Computed values

formula  space group  case  functional  remark  result
PtAgCuAl  Pmmm  -0.8% biaxial strain in the (001) plane  PET-MAD-S 1.6 (machine-learned potential)  -  cell volume per atom 14.3 Å³ per atom
C2H6Zn  P21/c  -  rVV10  doubtful  directionally averaged hole effective mass (harmonic mean) 2.628 m0